Simulation summary

formula & space group & functional & result \\
\hline
Tl$_{2}$FeSnF$_{6}$ & Pmmn, No. 59 & r2SCAN+U & d$_{NN}$(Fe–F) 2.01 angstrom; d$_{NN}$(Sn–F) 2.09 angstrom; d$_{NN}$(Tl–F) 2.61 angstrom \\
Sc$_{4}$AgAu$_{5}$ & P4/mmm, No. 123 & r²SCAN & d$_{NN}$(Sc–Au) 2.85 angstrom; d$_{NN}$(Ag–Au) 2.88 angstrom \\
CsIn$_{2}$I$_{3}$ & C2/c, No. 15 & r2SCAN+rVV10 & d$_{NN}$(In–I) 3.42 angstrom; d$_{NN}$(Cs–I) 3.62 angstrom \\
YBiCr2O8 & F222 & r2SCAN+U & d$_{NN}$(Cr–O) 1.70 angstrom; d$_{NN}$(Y–O) 2.34 angstrom; d$_{NN}$(Bi–O) 2.37 angstrom \\
HfNbAl$_{4}$ & F$\bar{4}$3m, No. 216 & r²SCAN & nearest-neighbour Al–Al distance 2.58 angstrom; d$_{NN}$(Hf–Al) 3.04 angstrom; d$_{NN}$(Nb–Al) 3.04 angstrom \\
Ba$_{13}$Au$_{2}$ & P$\bar{1}$, No. 2 & r²SCAN & d$_{NN}$(Ba–Au) 3.23 angstrom; nearest-neighbour Ba–Ba distance 4.54 angstrom \\
C$_{10}$H$_{8}$Cl$_{2}$N$_{2}$S$_{2}$Sn & C2/c, No. 15 & r2SCAN+rVV10 & d$_{NN}$(H–C) 1.08 angstrom; d$_{NN}$(N–C) 1.34 angstrom; d$_{NN}$(C–S) 1.74 angstrom; d$_{NN}$(N–Sn) 2.26 angstrom; d$_{NN}$(Sn–Cl) 2.41 angstrom \\
Nb$_{14}$MoSn & P4/mmm, No. 123 & r²SCAN & nearest-neighbour Nb–Nb distance 2.80 angstrom; d$_{NN}$(Nb–Mo) 2.81 angstrom; d$_{NN}$(Nb–Sn) 2.93 angstrom \\
Ca$_{2}$PtGe$_{3}$ & Cm, No. 8 & r²SCAN & d$_{NN}$(Pt–Ge) 2.49 angstrom; d$_{NN}$(Ca–Pt) 3.02 angstrom; d$_{NN}$(Ca–Ge) 3.03 angstrom \\
Ti2Fe3Ir & P63/mmc & r²SCAN & nearest-neighbour Fe–Fe distance 2.36 angstrom; d$_{NN}$(Fe–Ir) 2.50 angstrom; d$_{NN}$(Ti–Ir) 2.84 angstrom \\
Fr$_{3}$Na(O$_{2}$)$_{4}$ & I$\bar{4}$2m, No. 121 & r²SCAN & nearest-neighbour O–O distance 1.33 angstrom; d$_{NN}$(Na–O) 2.30 angstrom; d$_{NN}$(Fr–O) 3.11 angstrom \\
CsNa$_{2}$CuCl$_{4}$ & Cmcm, No. 63 & r2SCAN+rVV10 & d$_{NN}$(Cu–Cl) 2.29 angstrom; d$_{NN}$(Na–Cl) 2.77 angstrom; d$_{NN}$(Cs–Cl) 3.38 angstrom \\
V3WMn2 & P4/mmm & r²SCAN & d$_{NN}$(V–Mn) 2.58 angstrom; d$_{NN}$(V–W) 2.63 angstrom \\
Rb$_{3}$CeU$_{2}$O$_{9}$ & P3m1, No. 156 & r2SCAN+U & d$_{NN}$(U–O) 2.07 angstrom; d$_{NN}$(Ce–O) 2.22 angstrom; d$_{NN}$(Rb–O) 3.06 angstrom \\
LiBrO$_{4}$·3H$_{2}$O & P6$_{3}$mc, No. 186 & r2SCAN+rVV10 & d$_{NN}$(H–O) 0.97 angstrom; d$_{NN}$(Br–O) 1.62 angstrom; d$_{NN}$(Li–O) 2.09 angstrom \\
Sr3CaPd & C2/m & r²SCAN & d$_{NN}$(Ca–Pd) 2.87 angstrom; d$_{NN}$(Sr–Pd) 2.99 angstrom; nearest-neighbour Sr–Sr distance 4.05 angstrom \\